DFT results

formula, symmetry, case, method, remark, net magnetic moment of the simulation cell (spin only) [μB], maximum site-projected spin moment [μB]
Cd3MnTe4, Pmm2, "Bi substituting for Te (next to 3 Cd and 1 Mn), 1 of 16 replaced", DFT-PBEsol, -, 1, 4.098
MoSSe, P-6m2, "neutral Mo on the S site, supercell size: 24 atoms", rev-vdW-DF2, -, 2, 1.660
BiCl2CuS, Cmcm, "Zr substituting for Bi, doped with 25% zirconium", DFT (LDA), "doubtful: the moment doesn't fit the electron count, so bands are partly filled on this k-mesh", 0.782, 0.391
silver gallium telluride (AgGaTe2), I-42d, "Sn substituting for Ga, 1 of 8 replaced", DFT-PBE, doubtful, 0.500, 0.083
FeGaO3, R32, "In substituting for Ga, 1 of 8 replaced", DFT-PBE, not the ground state, 40, 4.033
Cd4SbSe5Te2Zn4, Pmm2, distant dopant pair, r²SCAN+D3(BJ), doubtful, 0.250, 0.028
Li2NbO6Ta, Amm2, "neutral vacancy on the Li sublattice, supercell size: 30 atoms", DFT-PBE, -, 0.998, 0.164
InGaPAs, Pmm2, "neutral As vacancy, 32-atom cell", DFT-PBEsol, "doubtful: the moment doesn't fit the electron count, so bands are partly filled on this k-mesh", 0.775, 0.046
boron nitride (BN), P-6m2, "neutral vacancy on the N sublattice (site 1 of 2), supercell size: 48 atoms", rVV10, -, 1, 0.048
cadmium telluride (CdTe), -, "neutral Cd on the Te site, supercell size: 32 atoms", DFT-HSE06, -, 0.000, 0.000
ordered In0.2Ga0.8N, I-4, "neutral Ga self-interstitial, supercell size: 30 atoms", DFT-PBEsol, "doubtful: the moment doesn't fit the electron count, so bands are partly filled on this k-mesh", 0.778, 0.106
Mg3ZnO4, Pm-3m, "neutral Mg vacancy, 32-atom cell", DFT-PBEsol, "doubtful: the moment doesn't fit the electron count, so bands are partly filled on this k-mesh", 0.747, 0.052
Rb2GeS3, C2/m, "N substituting for S (6-fold site), 16.7% N", PW91, -, 1, 0.892
ordered Ba0.2Sr0.8O, Immm, "neutral vacancy on the O sublattice (site 1 of 3), supercell size: 30 atoms", PBEsol+D3(BJ), "doubtful: a missing or small moment may come from starting with too little spin, or none", 0.000, 0.000
MoSeTe, P-6m2, "Bi substituting for Mo (next to 6 Se), 1 of 8 replaced", rev-vdW-DF2, doubtful, 0.925, 0.207
HfO8Si3, P2, "neutral vacancy on the Si sublattice (site 3 of 3), supercell size: 24 atoms", DFT-r2SCAN, -, 4, 0.466
ordered WS1.5Se0.5, R3m, "Cl substituting for S (site 1 of 3), 1 of 12 replaced", DFT (LDA), doubtful, 0.001, 0.000
GeSi3, P3m1, "P substituting for Ge (site 3 of 3), 1 in 9", DFT-HSE06, doubtful, 0.500, 0.016
LiCl, Immm, "S substituting for Cl, under +1.5% of biaxial strain in the (110) plane, 1 in 27", r²SCAN+rVV10, -, 1, 0.563
Ge3Si3N8, Cc, "Ga substituting for Ge (site 2 of 3), 1 in 6", DFT-PBE, "doubtful: the moment doesn't fit the electron count, so bands are partly filled on this k-mesh", 0.500, 0.110
β-Si3N4, P63/m, "C substituting for N (site 2 of 2), 12.5% C", revPBE+D3, -, 1, 0.551
ZnCr2O4, I41/amd, "F substituting for O, 1 in 16", DFT-PBEsol, "doubtful: the moment doesn't fit the electron count, so bands are partly filled on this k-mesh", 0.889, 3.327
rhombohedral graphite (C), R-3m, "F substituting for C, 1 in 32", DFT (LDA), "doubtful: the moment doesn't fit the electron count, so bands are partly filled on this k-mesh", 0.708, 0.115
WMo2S6, Cm, "Bi substituting for Mo (site 2 of 2), 1 in 6", PBE+D3(BJ), "doubtful: the moment doesn't fit the electron count, so bands are partly filled on this k-mesh", 0.521, 0.057
hexagonal cesium nickel fluoride, P6_3/mmc, "neutral vacancy on the Cs sublattice, supercell size: 30 atoms", DFT-PBEsol, -, 13, 1.712
ordered Si0.25Ge0.75C, P-43m, "Bi substituting for Si, 1 of 4 replaced", DFT-PBEsol, "doubtful: the moment doesn't fit the electron count, so bands are partly filled on this k-mesh", 0.777, 0.074
cubic dicalcium germanide, -, "neutral Ca self-interstitial, supercell size: 48 atoms", DFT-PBEsol, "doubtful: the moment doesn't fit the electron count, so bands are partly filled on this k-mesh", 1.25, 0.017
CdMnO2, C2/m, "neutral vacancy on the Cd sublattice, supercell size: 32 atoms", DFT-PBE, "doubtful: the moment doesn't fit the electron count, so bands are partly filled on this k-mesh", 2.479, 4.389
As4BVZn2, I-4, "Ge substituting for B, 1 of 4 replaced", DFT-PBE, -, 0.925, 0.306
Ba2O9SrTi3, P4mm, "neutral vacancy on the Ba sublattice (site 1 of 2), supercell size: 30 atoms", DFT-PBEsol, "doubtful: the moment doesn't fit the electron count, so bands are partly filled on this k-mesh", 1.009, 0.087
Mo2SSeTe2, P3m1, "neutral vacancy on the Te sublattice (site 2 of 2), supercell size: 24 atoms", DFT (LDA), doubtful, 0.128, 0.037
ordered CdSe0.75Te0.25, Pmm2, "Al substituting for Cd (next to 4 Se), doped with 25% aluminum", DFT-PBEsol, doubtful, 0.129, 0.023